Simulation summary

DFT (PBEsol) gives the (100) face of orthorhombic ordered InP0.25As0.75 in Pmn2_1, no. 31 (slab thickness = 6.4 Å) an ionization energy of 4.98 eV.

DFT (PBEsol) predicts that the (10-10) face of trigonal GaAl2N3 in P31m, no. 157 (slab thickness = 9.4 Å) has an ionization energy of 5.92 eV.